O vacancy close to the Si(001)/HfSiO₄ interface, 0.9 Å into the amorphous HfSiO4 from interface 1, the upper (001) face of Si against HfSiO4, total charge +1, reaction: among the atoms of Si-H-Si, a step that breaks Si-H and forms Si-Si, O-Hf and O-H; HSE06 + transition-state theory with a kT/h prefactor (remark: one path at one site in one model; a more direct path may be much lower; not checked against measurements); log10(kf/s⁻¹) with zero-point energy correction at 125 °C: -4.3; log10(kf/s⁻¹) with zero-point energy correction at 400 °C: 3.0; log10 kr (s⁻¹, ZPE-corrected, T = 125 °C): -5.6; log10 kr (s⁻¹, ZPE-corrected, T = 400 °C): 2.2
near-interface trivalent germanium (two Ge back bonds, one O back bond), Al₂O₃ on Ge(001), 0.3 Å into the Ge from interface 2, the lower (001) face of Ge against Al2O3, total charge 0, reaction: Ge-H → H in one of that atom's back bonds; RPBE + transition-state theory with a kT/h prefactor (remark: one path at one site in one model; not checked against measurements); log10(kf/s⁻¹) with zero-point energy correction at 125 °C: 4.5; log10(kf/s⁻¹) with zero-point energy correction at 400 °C: 8.2
O vacancy close to the Al₀.₂₅Ga₀.₇₅N(0001)/Al₂O₃ interface, 2.9 Å into the amorphous Al2O3 from interface 2, the N face, (000-1), of Al0.25Ga0.75N against Al2O3, total charge +1, reaction: H in the O vacancy → the vacancy + H on a nearby anion; HSE06 + transition-state theory with a kT/h prefactor (remark: one path at one site in one model; not checked against measurements); log10(kf/s⁻¹) with zero-point energy correction at 125 °C: -15.7; log10(kf/s⁻¹) with zero-point energy correction at 400 °C: -3.8; log10 kr (s⁻¹, ZPE-corrected, T = 125 °C): 8.4; log10 kr (s⁻¹, ZPE-corrected, T = 400 °C): 10.5
O vacancy in the interface region of SiO₂ on Si(001), model 2, 1.4 Å into the Si from interface 1, total charge 0, reaction: Si-Si + HCl → Si-Cl + H-Si; HISS + transition-state theory with a kT/h prefactor (remark: one path at one site in one model; may include a change elsewhere in the stack; not checked against measurements); log10(kf/s⁻¹) with zero-point energy correction at 125 °C: -6.9; log10(kf/s⁻¹) with zero-point energy correction at 400 °C: 1.4; log10 kr (s⁻¹, ZPE-corrected, T = 125 °C): -6.6; log10 kr (s⁻¹, ZPE-corrected, T = 400 °C): 1.6
O3≡Si• dangling bond near the SiO₂/Si₀.₅Ge₀.₅(001) interface, with the Si₀.₅Ge₀.₅ pseudomorphically strained to Si, 3.6 Å into the amorphous SiO2 from interface 2, total charge 0, reaction: Si-H + NH3 → Si-NH2 + H2; HISS + transition-state theory with a kT/h prefactor (remark: one path at one site in one model; an end point may not be fully relaxed; the reactants have a lower arrangement; not checked against measurements); log10(kf/s⁻¹) with zero-point energy correction at 125 °C: -4.7; log10(kf/s⁻¹) with zero-point energy correction at 400 °C: 2.7
near-interface trivalent silicon (two Si back bonds, one O back bond), HfO₂ on Si(001), 0.6 Å into the Si from interface 2, the lower (001) face of Si against HfO2, total charge 0, reaction: among the atoms of Si-F + H2O, a step that breaks Si-F, Hf-O, O-Hf, Hf-O and O-H and forms Si-O, O-Hf, O-H, Hf-F and Hf-O; r2SCAN + transition-state theory with a kT/h prefactor (remark: one path at one site in one model; a more direct path may be much lower; an end point may not be fully relaxed; not checked against measurements); log10(kf/s⁻¹) with zero-point energy correction at 125 °C: -10.2; log10(kf/s⁻¹) with zero-point energy correction at 400 °C: -0.5
near-interface N dangling bond back-bonded to three Ga atoms in Al₂SiO₅/GaN(0001), 1.0 Å into the GaN from interface 2, the N face, (000-1), of GaN against Al2SiO5, total charge 0, reaction: N-H + H′2 → N-H′ + HH′; HISS + transition-state theory with a kT/h prefactor (remark: one path at one site in one model; not checked against measurements); log10(kf/s⁻¹) with zero-point energy correction at 125 °C: -16.6; log10(kf/s⁻¹) with zero-point energy correction at 400 °C: -4.3; log10 kr (s⁻¹, ZPE-corrected, T = 125 °C): -16.6; log10 kr (s⁻¹, ZPE-corrected, T = 400 °C): -4.3
Si3≡C• dangling bond near the SiO₂/4H-SiC polar-face interfaces, model 3, 0.7 Å into the 4H-SiC from interface 2, the C face, (000-1), of 4H-SiC against SiO2, total charge 0, reaction: C-H → bare C + H in a nearby bond; HISS + transition-state theory with a kT/h prefactor (remark: one path at one site in one model; the bonds that change differ from those named; the same calculation in HSE06 missed its lab check); log10(kf/s⁻¹) with zero-point energy correction at 125 °C: -35.8; log10(kf/s⁻¹) with zero-point energy correction at 400 °C: -15.7; log10 kr (s⁻¹, ZPE-corrected, T = 125 °C): 8.8; log10 kr (s⁻¹, ZPE-corrected, T = 400 °C): 10.7